With DD-r2SCANH with spin-orbit coupling, we obtain for RbYP2O7 (P2_1/c, no. 14) an offset of the lowest direct gap above the band gap computed with DD-r²SCANH of 0.06 eV.